We ran rev-vdW-DF2//r²SCAN+rVV10 on the reaction TiH* + 3 F* → Ti vacancy + TiHF3(g) at a top Ti atom (originally bonded to 4 O and 2 F) on fluorinated anatase TiO2(101) (10.3 F nm⁻²) (surface unit cell of 1.16 nm²) (remark: not checked against measurements; a state may be metastable) and found that its etch product desorption energy is 3.11 eV.

We ran r2SCAN on Sn substituting for Ga, with H added, near the a-Al2O3/a-InGaZnO4 interface (at a depth of 2.5 Å in amorphous InGaZnO4 from interface 2) (remark: one site in one model; a metastable level in HSE06; the glass itself may hold the carrier; includes a wider rearrangement of the stack; the same calculation in HSE06 missed its lab check) and found that its +1/0 CTL referenced to the VBM of amorphous InGaZnO4 is 0.95 eV.

We ran PBEsol on r²SCAN+rVV10 geometries on a free-standing (-111) film of 6 cation layers cut from monoclinic (P21/c) Hf0.5Zr0.5O2 (Hf and Zr in alternate planes, bare, doped with 1 Y for Hf and 1 interstitial H per 44 Å² cell, dopants in the middle layers) (remark: not checked against measurements) and found that its doping energy with bixbyite Y2O3 and H2O as reservoirs and monoclinic HfO2 as product phase is 0.043 eV per Y and its size of the change in the vacuum-level discontinuity caused by doping is 0.17 eV.

We ran harmonic transition-state theory on optB88-vdW//rev-vdW-DF2 on AlClI3(ads) → AlI3(ads) + Cl(ads) on Al-terminated NiAl(100) (remark: the same calculation in rev-vdW-DF2 missed its lab check on barriers; an adsorbate has partly split) and found that its lg(k_fwd/s⁻¹) at 200 °C is 10.5, its lg(k_fwd/s⁻¹) at 300 °C is 10.8 and its lg(k_fwd/s⁻¹) at 400 °C is 11.1.

We ran r²SCAN with half a core hole on an O atom (neighbours Zn at 2.01 Å (which has 4 O), In at 2.09 Å (6 O), In at 2.13 Å (6 O), In at 2.35 Å (6 O)) in amorphous In-Zn oxide (In:Zn = 5:1) (defect-free, quenched sample 1, 1 eV broadening, energy scale calibrated to ZnO's measured peak) (remark: not checked against measurements; a learned potential made the glass) and found that its maximum cross-section σ_max of the 1st of 2 O K-edge absorption peaks is 1.01 Mb and its O K-edge XAS peak cross-section (peak 2 of 2) is 1.10 Mb.

We ran r²SCAN+rVV10 on the reaction Ga-O + HBr → Ga-Br + H-O of one molecule with one Ga-O bond in amorphous Ga2O3 (at one 2.01 Å bond picked as typical, with the attacked Ga bonded to 6 O, and the leaving O to 3 Ga at angles of 112° and 136° to the bond, before the molecule comes) (remark: a learned potential made the glass) and found that its net charge on the attacked Ga by Bader partitioning is 2.02 e and its partial charge (Bader) on the leaving O is -1.30 e.

We ran r²SCAN+rVV10 on the etch step PF3(g) → F (on 1 Si) + PF2 (on 1 C) (PF3 breaking its P-F bond) on clean 4H-SiC(11-20) (surface unit cell of 1.07 nm²) (remark: not checked against measurements) and found that its adsorption energy before reaction (negative if bound) is -0.85 eV and its reaction energy ΔEr from the isolated reactants to the product is -2.67 eV.

When the reaction Si-O + HBr → Si-Br + H-O of one molecule with one Si-O bond in amorphous SiOCN with 11 at.% H (Si40O40N18C10H14 model) (Si–O scission at a site chosen as representative, 1.61 Å bond, target Si bound to 2 O, 1 N and 1 C, leaving-group O shared by 2 Si with a bridging angle of 152°) is calculated with r²SCAN+rVV10 (remark: the glass is a bond-switching model; the attacked bond doesn't fully break), the zero-point energy correction to the transition-state energy relative to the free gas and the empty glass is 0.13 eV and the ZPE correction to the reaction energy (from the gas-phase molecule and pristine glass) is 0.14 eV.

We ran r²SCAN on HSE06 geometries on the vacancy-Si pair (VN–SiB) in h-boron nitride (at the measured lattice, charge +1, spin 1/2, about C2 symmetry, nucleus: N with 2 B at 1.44 to 1.47 Å and 1 Si at 1.71 Å, 2.83 Å from the atom with the most spin, mean of 2 alike) and found that its quadrupolar coupling constant CQ for nitrogen-14 is 0.60 MHz and its N↑ − N↓ in the atom's Voronoi cell is 0.024 electrons.

When elementary dissociation Al(CH3CH(CH2)CH3)2* → Al(CH3CH(CH2)CH3)* + CH3CH(CH2)CH3* on Ni2Al3(10-11) terminated by Al is calculated with harmonic transition-state theory on r²SCAN+rVV10//rev-vdW-DF2 (remark: the same calculation in rev-vdW-DF2 missed its lab check on barriers; the saddle has no imaginary mode on a rigid slab), the lg(k_fwd/s⁻¹) at 200 °C is 10.7, the lg(k_fwd/s⁻¹) at 300 °C is 11.0, the lg(k_fwd/s⁻¹) at 400 °C is 11.2 and the log10 of the backward rate constant in site⁻¹ s⁻¹ at 300 °C and unit coverages is 5.4.

When the P-Ca pair (PN–CaGa) in wurtzite gallium mononitride (net magnetization 0 μB (q = +1), 1 μB (q = 0), metastable geometry for q = 0) is calculated with HSE06, the (0/+1) level relative to the valence band maximum is 1.21 eV and the (0/+1) level's depth below the conduction band minimum is 2.00 eV.

We ran harmonic transition-state theory on r²SCAN+rVV10//rev-vdW-DF2 on the reaction Ta(NH3)Cp(CO)2* → Ta(NH2)Cp(CO)2* + H* on N-terminated ε-TaN(10-11) (remark: the same calculation in rev-vdW-DF2 missed its lab check on barriers; a bond is so stretched that an adsorbate may be little more than its pieces; a pose with a barely broken bond is lower) and found that its lg(k_fwd/s⁻¹) at 200 °C is 6.3, its lg(k_fwd/s⁻¹) at 300 °C is 7.4 and its lg(k_fwd/s⁻¹) at 400 °C is 8.1.

We ran HSE06 ΔSCF on r²SCAN+rVV10 geometries on a surface Ge atom (bonded to 3 Ge, and to O of the adsorbate; 0.7 Å below the adsorbate-free surface's top heavy atom) beside intact adsorbed H2O on bare Ge(100), with buckled dimers (p(2×2)) (coverage 0.78 per nm²) (remark: a 3p hole stands in for the 3d one) and found that its Ge 3d5/2 binding energy (referenced to the vacuum level of the adsorbate-free surface, calibrated to one measured line) is 34.38 eV and its Ge 3d5/2 chemical shift referenced to the substrate's own Ge 3d5/2 line is 0.56 eV.

When interstitial Cu in rutile GeO2 (P42/mnm) (in the lowest form on its migration path) is calculated with PBEsol (remark: a rival form or path lies close; not checked against measurements), the V_rel (q = +1, EF = VBM) is 13.8 Å³ and the relaxation volume (charge state +1, electron reservoir at the CBM) is 22.0 Å³.

We ran harmonic transition-state theory on r²SCAN+rVV10//rev-vdW-DF2 on the surface step SiH3CH3* → CH3* + SiH3* on Si-terminated tetragonal MoSi2(112) with a preadsorbed O coverage of 12.1 nm⁻² (1.24 nm² surface supercell) (remark: the same calculation in rev-vdW-DF2 missed its lab check on clean surfaces' barriers; the surface itself rearranges; the layer rearranges into a higher form than its reference, and a lower one may exist; the layer has a lower arrangement that the search missed; may include a further rebuilding of the surface; only an estimate, as no saddle converged) and found that its log10 of the backward rate constant in site⁻¹ s⁻¹ at 300 °C and unit coverages is -5.5.

When an O atom (bonded to 2 In and 1 Zn at 1.89 to 2.12 Å) in a-In–Ga–Zn–O with cation ratio In:Ga:Zn = 5:1:3 (defect-free quenched configuration #5) is calculated with r²SCAN with semicore states (remark: such values missed their lab check; a learned potential made the glass), the ¹⁷O quadrupolar coupling constant C_Q is 4.27 MHz.